First-principles data

Compound & Case & Theory & Remark & Result \\
\hline
low-density amorphous InGaZnO$_4$ (5.24 g/cm³) & In atom (bonded to 5 O; 3.97 Å from the defect) at an O vacancy holding one H (charge +1; as H on metal; the missing O was bonded to 2 Ga and 1 Zn; nearest metals Ga at 1.8 Å, Ga at 2.1 Å, Zn at 2.7 Å, In at 3.6 Å and In at 3.9 Å) & DFT (r2SCAN) & not checked against measurements; a learned potential made the glass; without the cell's charged background, about 0.2 eV higher per unit of positive charge; with the core hole its sign may differ & initial-state ΔBE(In 1s) vs. the In mean in the defect-free film 0.09 eV; defect-induced initial-state shift in the In 1s binding energy of the same atom 0.04 eV \\
H-adsorbed wurtzite ZnO(10-10) (1.5 atoms/nm², initially bare) & 1.34 nm² surface cell & r²SCAN+rVV10 & - & shift of the vacuum level from the unmodified surface, relative to the potential deep in the slab 0.12 eV \\
bare Mo(110) & bis(ethylcyclopentadienyl)ruthenium adsorbed on a full inhibitor layer of trimethoxy(propyl)silane (bound by Si(nPr)(OMe)3 → SiC5H13O2* + CH2O* + ½ H2; 2.0 per nm²), 1.54 nm² cell & r²SCAN+rVV10 & not checked against measurements & adsorption energy of the intact molecule, negative when bound -0.79 eV \\
Cu at the Σ5 (310)[001] symmetric tilt grain boundary in fcc Rh & 1.09 solute atoms per nm² & DFT (PBEsol) & the same calculation in r2SCAN missed its lab check & segregation energy at the most favorable segregation site, referenced to the lowest-energy bulk Rh site (negative means segregation is favorable) -0.21 eV \\